β-Si₃N₄(0001) surface with 6.0 NH₂ and 6.0 NH groups per nm², N atom (in H8NSi3; bonded to 3 Si) of the adsorbed product of the step N-H* + SiH3(NSi2H6) → N-SiH2(NSi2H6)* + H2, coverage = 0.67/nm2; r2SCAN on r2SCAN+rVV10 geometries (remark: the product may have lower forms); net Bader charge of the nitrogen atom in the ground state -2.32 e; QTAIM charge of N in the presence of the core hole, including the hole's charge -1.74 e; ΔN_Bader of the adsorbate (core-hole state minus ground state, overestimates charge transfer) 0.12
Ge(100)-(2×1), with one OH and one H on each dimer, and every OH on the same side of the row, N atom (in N2, which has no bond to the surface; bonded to N; accepting an H bond from O; one of 2 alike) of reacted N2O (split into N2 (with no bond to the surface) and O (on Ge)), coverage 0.78 per nm²; r2SCAN on r2SCAN+rVV10 geometries (remark: other products may be lower); net Bader charge of the nitrogen atom in the ground state 0.07 e
clean Cu(100), N atom (bonded to 2 C and Si, and to Cu of the surface) of intact adsorbed SiMe3(NMe2), coverage = 0.99/nm2; r2SCAN on r2SCAN+rVV10 geometries; net Bader charge of the nitrogen atom in the ground state -1.44 e
GaN, complex of indium substituting for gallium and silicon substituting for gallium (In_{Ga}–Si_{Ga}), q = +1; r2SCAN meta-GGA; Bader charge on a single N atom at 1.1 Å from the defect centre -1.85 e; mean Bader charge on 2 N atoms at 2.4 Å from the defect centre -1.86 e; mean Bader charge on 2 N atoms at 2.7 Å from the defect centre -1.60 e; Bader charge on a single N atom at 3.2 Å from the defect centre -1.86 e; Bader charge on a single N atom at 3.5 Å from the defect centre -1.59 e; mean Bader charge on 2 Ga atoms at 3.5 Å from the defect centre 1.62 e
fluorinated monoclinic HfO2(-111), with 18.3 F per nm², N atom (bonded to 2 C and Ta, and to Hf of the surface; N-C 1.48 to 1.49 Å, N-Ta 2.26 Å, N-surface Hf 2.28 Å) of intact adsorbed Ta(NMe2)5, coverage 0.76 per nm²; r2SCAN on r2SCAN+rVV10 geometries (remark: the surface is metastable, as it has a lower form; a bond of the surface opens); net Bader charge of the nitrogen atom in the ground state -1.32 e; QTAIM charge of N in the presence of the core hole, including the hole's charge -1.22 e; ΔN_Bader of the adsorbate (core-hole state minus ground state, overestimates charge transfer) 0.16